Computed values

crystal & case & functional & remark & E$_{seg}$ at the most stable site vs. the same site type in bulk NiSi (negative if bound) [eV] \\
\hline
Al substituting for Ni at the (110) twin boundary in MnP-type NiSi & 1.47 solute atoms per nm² & r2SCAN & not checked against measurements & -0.66 \\